tainiolite (KLiMg2Si4O10F2): theory against experiment

Density
- calculated, r2SCAN+rVV10: 2.91 g/cm³
- measured: 2.82 g/cm³ (taeniolite)